First-principles data

Calculations on interstitial Mo at the full screw dislocation core in cubic Si (Fd3̄m, #227) (Burgers vector 1/2⟨110⟩, line along ⟨110⟩, core structure: glide set, reconstructed with a double period, one defect per 15.4 Å of line) with DFT-r2SCAN (remark: this method missed its lab check) yield a defect–dislocation interaction energy, attraction counted as positive, Fermi energy 0.21 eV above the valence band edge of 0.70 eV and a defect–dislocation interaction energy, attraction counted as positive, Fermi energy 0.57 eV above the valence band edge of 0.70 eV.
With dielectric-dependent r2SCAN hybrid on r2SCAN geometries, we obtain for Nb_Si at the C-core 30° Shockley partial in the basal plane of hexagonal SiC (P6₃mc, #186) (4H polytype, Burgers vector 1/3⟨1-100⟩, line along ⟨11-20⟩, glide plane (0001), core structure: glide set, with its core atoms paired along the line, one defect per 12.3 Å of line) (remark: the same calculation in r2SCAN missed its lab check in Si; the core shifts or is rebuilt, so it depends on the defects' spacing) a segregation energy from the bulk (charge state +1) to the dislocation core (charge state -1), Fermi level at mid-gap, sign chosen so that positive means attraction of 1.27 eV.